According to r2SCAN+rVV10 with HSE06 band edges, a vertical PbI2/ZrS2 heterostructure of monolayers (remark: this method failed a lab check: barrier for holes) has a valence-band edge of ZrS2 above that of PbI2 of -0.206 eV.
According to r2SCAN+rVV10 with HSE06 band edges, a vertical WTe2/MoTe2 heterostructure of monolayers (remark: this method failed a lab check: barrier for holes) has a valence-band edge of MoTe2 above that of WTe2 of -0.318 eV.